Simulation summary

rhombohedral GeGaSbTe4 [No. 160] was studied in LDA (remark: doubtful), where its density of states within about 0.2 eV of the Fermi level equals 0.644 states/eV per atom.